Calculated properties

## Rh (Fm-3m)
DFT (r2SCAN) results
remark: not checked against measurements
bulk ballistic conductance per area at 300 K (along [011]): 2.31 ×10¹⁵ S/m²

## NbP (I41md)
PBEsol + non-self-consistent spin-orbit coupling on rescaled r²SCAN geometries results
remark: not checked against measurements
bulk ballistic conductance per area at 300 K (along [110]): 0.0645 ×10¹⁵ S/m²